Simulation summary

Within HISS, Sr2Ca2Ga3GeN4 in Pm, no. 6 is found to have a calculated band gap of 0.0 eV.
SiO2 in P1, no. 1 (uniaxial strain ∥ [100]: -1%) was studied in Tersoff (force field), where its energy relative to the unstrained cell equals 0.428 meV/atom and its uniaxial stress, positive in tension equals -0.718 GPa.
Cd3Sn2SeTe4 in Imm2, no. 44 (at the lattice parameters of Pb3Sn2SeTe4) was studied in DFT-r2SCAN, where its mean distance to the nearest neighbour equals 2.944 Å and its mean distance from the Cd site to its 6 nearest neighbours equals 3.215 Å.
PdS2Br6 in P-1, no. 2 was studied in DFT (LDA) (remark: doubtful), where its hole mass (harmonic mean over directions) equals 1.365 m_e.